Crystal & Symmetry & System & Method & Remark & Calculated band gap [eV] & observed \\
\hline
InGa2Al2P5 & Cm & - & PBE+D3 & - & 1.59 & - \\
beta-NaFeO2-type magnesium silicon nitride & - & - & revPBE & - & 4.06 & band gap 5.6 eV (X-ray emission and absorption) \\
HfWO4 & P21 & (001) surface, 10.4 Å film & GGA-PBE & - & 0.00 & - \\
InAlGa2As3Sb & Cm, monoclinic & - & DFT-LDA & doubtful: the gap is so narrow that the bands may be crossed or inverted & 0.12 & - \\
indium monosulfide (InS) & P6$_3$/mmc & - & vdW-DF-C09 & - & 0.72 & InS (β, orthorhombic, Pnnm): band gap 2.07 eV (indirect) \\
YAl2N3 & Pmmm & - & GGA-PBE & - & 1.38 & - \\
Ti3HfCN3 & R3m & (11-20) surface, 6.2 Å film & GGA-PBE & - & 0.00 & - \\
YBi2SbS6 & Cm & sheet, 2 layers & HSE06@PBE & - & 1.39 & - \\
gold lead germanide (Au$_4$PbGe) & I$\bar{4}$m2 & - & GGA-PBE & - & 0.00 & - \\
yttrium tantalum niobium oxide (Y$_2$TaNbO$_8$) & C2 & - & WC & - & 3.64 & - \\
ordered Sn$_{0.5}$Ge$_{0.5}$Te & Cm & (010) facet, d$_{slab}$ = 4.3 Å & HSE03 & - & 0.76 & - \\
K2Se3 & Cmc21 & - & DFT-LDA & - & 0.64 & - \\